Simulation summary

[r²SCAN+U] Nd2CoPtO6 (P21/c): size of the spin moment μS per cobalt atom with spin-orbit interaction, neglecting 4f moments = 2.57 Bohr magnetons
[r²SCAN+U] DyFeTeO6 (P-31c): size of the spin moment μS per iron atom with spin-orbit interaction, neglecting 4f moments = 4.06 Bohr magnetons
[r2SCAN] SmNpN2Te (P21/m): size of the spin moment μS per neptunium atom with spin-orbit interaction, neglecting 4f moments = 1.73 Bohr magnetons, size of the spin moment μS per nitrogen atom with spin-orbit interaction, neglecting 4f moments = 0.14 Bohr magnetons, net non-4f spin moment including spin–orbit interaction = 1.91 μB per formula unit
[r2SCAN] SmCoSb3 (Pbcm): size of the spin moment μS per cobalt atom with spin-orbit interaction, neglecting 4f moments = 0.22 Bohr magnetons
[r²SCAN+U] TbNiNpO6 (P-31c): size of the spin moment μS per nickel atom with spin-orbit interaction, neglecting 4f moments = 1.66 Bohr magnetons
[r²SCAN+rVV10] Ho6FeSb2 (P-62m): size of the spin moment μS per holmium atom with spin-orbit interaction, neglecting 4f moments = 0.12 Bohr magnetons, size of the spin moment μS per iron atom with spin-orbit interaction, neglecting 4f moments = 2.40 Bohr magnetons, net non-4f spin moment including spin–orbit interaction = 0.45 μB per formula unit
[r²SCAN+rVV10] Cs2Er2PaS6 (C2/m): size of the spin moment μS per protactinium atom with spin-orbit interaction, neglecting 4f moments = 0.88 Bohr magnetons, net non-4f spin moment including spin–orbit interaction = 0.95 μB per formula unit
[r²SCAN+U] Ba2DyWO6 (C2/m): size of the spin moment μS per tungsten atom with spin-orbit interaction, neglecting 4f moments = 0.38 Bohr magnetons
[r²SCAN+rVV10] CsEr6CI12 (R-3): size of the spin moment μS per carbon atom with spin-orbit interaction, neglecting 4f moments = 0.18 Bohr magnetons
[r2SCAN] Cs2DyNp3O12 (R-3m): size of the spin moment μS per neptunium atom with spin-orbit interaction, neglecting 4f moments = 0.60 Bohr magnetons, net non-4f spin moment including spin–orbit interaction = 1.86 μB per formula unit
[r2SCAN] Sr2SmCu2TaO8 (P4/mmm): size of the spin moment μS per copper atom with spin-orbit interaction, neglecting 4f moments = 0.51 Bohr magnetons
[r2SCAN] Pr2Nd3PuN6 (C2/m): size of the spin moment μS per plutonium atom with spin-orbit interaction, neglecting 4f moments = 3.87 Bohr magnetons, net non-4f spin moment including spin–orbit interaction = 4.36 μB per formula unit